Computed values

With r²SCAN+rVV10, we obtain for a Cl atom (in Cl2OV; bonded to V; one of 2 alike) of the adsorbed product of the step Si-H* + VOCl3 → Si-VOCl2* + HCl on (2×1)-reconstructed Si(100) surface with each dimer atom capped by one H (surface coverage 0.85 nm⁻²) (remark: the product may have lower forms) a bond length Cl-V of 2.15 Å and a height above the adsorbate-free surface's top heavy atom of 2.7 Å.